Calculated properties

−1.5%-strained H₂N–Si–CH₂–Si(NH)(O)–F dimer structure; Quantum ESPRESSO (PBE, equivalent core); O 1s chemical shift: -0.59 eV; Si(2p) core-electron binding energy shift at the right atom: 3.37 eV
HO–Si–S–Si(O)(O)–NH2 dimers at +0.5% strain; r2SCAN ΔSCF with a full core hole; O 1s chemical shift: -0.78 eV; Si(2p) core-electron binding energy shift at the right atom: 3.36 eV
Br–Si(O)(O)–O–Si–NH₂ dimer under +0.5% strain; Quantum ESPRESSO (PBE, equivalent core); O 1s chemical shift: -0.06 eV; Si(2p) core-electron binding energy shift at the right atom: 1.62 eV
H3C–Si–CH2–Si–OH dimers; Quantum ESPRESSO (PBE, equivalent core); O 1s chemical shift: 0.16 eV; left-atom Si 2p BE shift: 0.65 eV
+1.5%-strained H₂N–Si–CH₂–Si(O)(O)–Br dimer structure; Quantum ESPRESSO (PBE, equivalent core); O 1s chemical shift: -0.07 eV; Si(2p) core-electron binding energy shift at the right atom: 2.66 eV
HO–Si(NH)–NH–Si–SH dimer on a +1.5% strained surface; Quantum ESPRESSO (PBE, equivalent core); O 1s chemical shift: -0.05 eV; Si(2p) core-electron binding energy shift at the right atom: 1.18 eV
Cl–Si(μ-O)Si–H surface dimer (strain ε = −1%); VASP (PBE, initial state); O 1s chemical shift: -0.25 eV; left-atom Si 2p BE shift: 1.04 eV
H–Si–O–Si–OH dimer configuration under +1.5% strain; Quantum ESPRESSO (PBE, equivalent core); O 1s chemical shift: 0.26 eV; left-atom Si 2p BE shift: 1.21 eV